DFT-LDA predicts that rhombohedral MgHgZn2S4 [R3m] has a volume of 21.0 Å³ per atom. r2SCAN meta-GGA gives trigonal Hg3Be5S5Se3 [P3m1] a volume of 19.3 Å³ per atom. SCAN gives tetragonal Ba2Ca2As2O [I4/mmm] a volume of 26.9 Å³ per atom. PET-MAD-S 1.6 (machine-learned potential) gives rhombohedral In7P2As3Sb2 [R3m] a volume of 29.4 Å³ per atom. r2SCAN-L predicts that trigonal CsTiO6Cl [P312] (-1.2% biaxial strain in the (0001) plane) has a volume of 15.3 Å³ per atom. r2SCAN meta-GGA gives orthorhombic InAuSb2 [Cmmm] a volume of 26.3 Å³ per atom. PET-OMAD-S (machine-learned potential) predicts that tetragonal Zn2SnSiAs4 [I-42m] has a volume of 23.1 Å³ per atom. r2SCAN meta-GGA gives tetragonal HfCo2B2 [I4/mmm] a volume of 10.0 Å³ per atom. r2SCAN meta-GGA gives orthorhombic PbMgSnSe3 [Imm2] a volume of 26.1 Å³ per atom. PET-OMAD-S (machine-learned potential) predicts that tetragonal Ti3Cu2 [I4/mmm] (at 4 GPa) has a volume of 13.9 Å³ per atom. PET-MAD-S 1.6 (machine-learned potential) predicts that rhombohedral HgInPTe [R3m] (+1.5% biaxial strain in the (10-10) plane) has a volume of 30.4 Å³ per atom. r2SCAN meta-GGA predicts that K3GeSe3 [C2/m] (-2.4% biaxial strain in the (010) plane) has a volume of 30.7 Å³ per atom. SCAN0 gives tetragonal CsNaLiTaS4 [I-4] a volume of 27.4 Å³ per atom. AM05 gives tetragonal LuScV2O8 [I-4m2] a volume of 12.3 Å³ per atom. DFT (PBEsol) predicts that La4Au2Zn3Ag3 [Fmm2] has a volume of 22.6 Å³ per atom. Stillinger-Weber (force field) predicts that monoclinic Cd6TeS4Se [Cm] has a volume of 26.7 Å³ per atom.